Simulation summary

RPBE//rev-vdW-DF2 gives the dissociation of adsorbed NH<sub>2</sub>NH into adsorbed NH<sub>2</sub>N and H on Ru(10-15) an activation barrier relative to the adsorbed reactant of 1.08 eV.